DFT results

| Formula | Space group | Case | Theory | Remark | Result |
|---|---|---|---|---|---|
| MgLa2HfO6 | R-3 | (11-20) surface, 11.4 Å film | r²SCAN | - | conduction band minimum below the vacuum level 1.7 eV |
| RuH | Fm-3m | (110) surface, 9.8 Å film | PET-MAD-S 1.6 (machine-learned potential) | - | surface energy γ 2.6 J/m^2 |
| H6NC2OCl | P21/m | P substituting for C (next to 3 H), 1 in 8 | HSE06+D3 | - | a-axis lattice constant 5.855 angstrom; cell length b 6.357 angstrom; c-axis lattice parameter 6.339 angstrom; average of the 3 shortest interatomic distances from the doping site 1.413 angstrom; relative variation of the volume per atom 4.130 % |
| YRh2Sn | P6_3/mmc | (10-10) slab, film 3.8 angstroms in thickness | GGA-PBEsol | - | surface energy γ 1.8 J/m^2 |
| Ba2AlTaO6 | Fm-3m | neutral point defect Ta_Al, supercell size: 40 atoms | r²SCAN | doubtful: the moment doesn't fit the electron count, so bands are partly filled on this k-mesh | net μ_spin per cell 1.333 Bohr magnetons; maximum spin magnetic moment on a single atom 0.301 Bohr magnetons |
| GaAl3N3P | Cm | - | LDA | - | calculated HOMO-LUMO gap 0.024 eV |
| Ti3AlC2 | P63/mmc | B substituting for C, 1 in 16 | r²SCAN | - | a-axis lattice constant 3.075 angstrom; c-axis lattice parameter 18.68 angstrom; average of the 6 shortest interatomic distances from the doping site 2.174 angstrom; relative variation of the volume per atom 0.615 % |
| Ba2Sr2Pd | P4/mmm | neutral point defect Ar_i, supercell size: 30 atoms | r²SCAN | - | maximum change in position of a host atom 4.183 angstrom |
| FeCo3Ga4 | P4/mmm | point defect Al_Ga (next to 4 Co and 4 Fe), with 25% aluminum | r²SCAN+SOC | doubtful | largest magnitude of the atomic orbital moment μL 0.069 Bohr magnetons |
| MgBi2O6 | P42/mnm | Pb substituting for Bi, 12.5% Pb | GGA-PBEsol | - | calculated HOMO-LUMO gap 0.000 eV |
| Cu2GeSe3 | P31m | - | PBEsol+D3(BJ) | - | density of states within about 0.4 eV of the Fermi energy 0.461 states/eV per atom |
| Ba5SbP2 | Fmmm | neutral point defect V_P, supercell size: 32 atoms | r²SCAN | - | density of states within about 0.4 eV of the Fermi energy 0.637 states/eV per atom |